According to r2SCAN meta-GGA, a Mg substitutional on Ag in La4Pt3Ag (Pmm2) (1 in 4) has a substitutional energy of 0.8 eV.
According to MACE-MPA-0 (machine-learned potential), a P substitutional on Bi in InBi (P4/nmm) (1 in 16) has a substitutional energy of 0.4 eV.
At the BEEF-vdW level, a Zn substitutional on Mg in Mg2La3Au3Sn (Amm2) (1 in 8) (remark: doubtful: it includes the strain energy of another functional's geometry) shows a substitutional energy of 0.2 eV.
At the r2SCAN meta-GGA level, S substituting for F in BaRhF6 (R-3m) (1 in 18) (remark: doubtful: the reference from which the result counts may be unsound) shows a substitutional energy of 3.2 eV.
According to DFT (PBEsol), a Hg substitutional on Al (site 3 of 3) in RuAl6 (Cmcm) (1 in 24) has a substitutional energy of 0.7 eV.
According to vdW-DF-C09, an Ag substitutional on In (5-fold site) in SrMgIn3 (I-4m2) (1 in 15) (remark: doubtful: it includes the strain energy of another functional's geometry) has a substitutional energy of 0.0 eV.
At the BEEF-vdW level, a Lu substitutional on Mo in gamma-MoC (1 in 18) (remark: doubtful: it includes the strain energy of another functional's geometry) shows a substitutional energy of 2.5 eV.
According to HSE06 hybrid DFT, an As substitutional on Si (site 2 of 2) in Pt10GeSi4 (P-1) (1 in 8) (remark: doubtful: it includes the strain energy of another functional's geometry) has a substitutional energy of 1.6 eV.
At the DFT-LDA level, In substituting for Hg in Cd3HgTe4 (Amm2) (1 in 4) (remark: doubtful: it includes the strain energy of another functional's geometry) shows a substitutional energy of 0.1 eV.
At the DFT (PBEsol) level, a P substitutional on Mg in MgO2 (Pa-3) (1 in 8) (remark: doubtful: two programs disagree under PBEsol) shows a substitutional energy of 4.4 eV.
According to MACE-MPA-0 (machine-learned potential), an Au substitutional on Ru (site 1 of 2) in Ru4RhAl5 (P4/mmm) (1 in 16) has a substitutional energy of 0.2 eV.
At the DFT-LDA level, an In substitutional on Sn (site 1 of 2) in ZrSn3Se8 (P2/m) (1 in 9) shows a substitutional energy of 0.1 eV.